Computed values

When V2TaIr (space group P42/mmc) is calculated with DFT (PBEsol) (remark: without LO-TO splitting), the top optical phonon is 304 cm⁻¹.
When Sr2Mg3O5 (space group Immm) (under uniaxial strain of -0.8% in the [001] direction) is calculated with rigid-ion Morse (force field) (remark: without LO-TO splitting), the top optical phonon is 641 cm⁻¹.